Computed values

crystal & space group & system & functional & remark & surface energy per unit area [J/m2] & lab value \\
\hline
AuCuSnBi & P3m1 & (11-20) surface, 8.7 Å film & PET-OMAD-S (machine-learned potential) & - & 0.70 & - \\
NbIrSi & Pnma & (001) surface, 7.3 Å film & revPBE & doubtful: it includes the strain energy of another functional's geometry & 2.73 & - \\
(11-20)-oriented SrTiNi2Sb2 surface & R3m & 6.5 Å film & LDA & doubtful: it includes the strain energy of another functional's geometry & 1.47 & - \\
(001)-oriented cubic nickel diphosphide surface & - & 10.8 Å film & r²SCAN & doubtful: it includes the strain energy of another functional's geometry & 1.19 & - \\
(110)-oriented CsCl-type nickel monoaluminide surface & - & 8.2 Å film & PBEsol & doubtful: it includes the strain energy of another functional's geometry & 1.84 & - \\
ZrTi2N3 & I4/mmm & (110) surface, 8.7 Å film & PBE & doubtful: it includes the strain energy of another functional's geometry & 1.22 & - \\
(10-11)-oriented AgAl surface & R-3m & 7.7 Å film & PBE & - & 0.79 & - \\
(0001)-oriented hcp nickel surface & P63/mmc & 15.9 Å film & WC & doubtful: it includes the strain energy of another functional's geometry & 2.17 & Ni (Fm-3m): mean surface energy = 2.28 J/m² \\
(11-20)-oriented 15R-zinc monosulfide surface & - & 5.7 Å film & LDA & doubtful: it includes the strain energy of another functional's geometry & 0.67 & - \\
(10-10)-oriented CuAl3 surface & P-3m1 & 4.8 Å film & WC & doubtful: it includes the strain energy of another functional's geometry & 0.73 & - \\
(100)-oriented MgAg3 surface & I4/mmm & 6.1 Å film & revPBE+D3(BJ) & doubtful: it includes the strain energy of another functional's geometry & 1.77 & - \\
(0001)-oriented tripotassium phosphide surface & P63/mmc & 19.4 Å film & LDA & - & 0.26 & - \\
(110)-oriented chalcopyrite BeSnAs2 surface & - & 7.9 Å film & r²SCAN+rVV10 & doubtful: it includes the strain energy of another functional's geometry & 0.97 & - \\
(110)-oriented LaMgSi surface & I41md & 6.1 Å film & LDA & - & 1.07 & - \\
KNaLi2Te2 & Pmma & (110) surface, 4.6 Å film & PBE+D3(BJ) & doubtful: it includes the strain energy of another functional's geometry & 0.45 & - \\
hexagonal La2O3 & P-3m1 & (10-11) surface, 11.8 Å film & r²SCAN & doubtful: it includes the strain energy of another functional's geometry & 1.34 & - \\